| Crystal | Case | Theory | Remark | Quadrupole coupling C_Q of ¹⁷O [MHz] |
|---|---|---|---|---|
| a-InGaZnO4 cooled at a rate of 3 × 10¹² K/s | O atom (bonded to 2 In and 1 Zn; 3.56 Å from the defect) at an O vacancy holding one H (charge -1; as H on metal; the missing O was bonded to 1 In, 1 Ga and 2 Zn; nearest metals Ga at 1.2 Å, Ga at 1.7 Å, Ga at 2.8 Å, Zn at 3.0 Å and In at 3.3 Å) | LAK on r2SCAN geometries | such values missed their lab check; a learned potential made the glass; it may ionize in a larger cell; metals trap two of the electrons, and in HSE06 such forms are almost never as stable as charge +1 | 4.11 |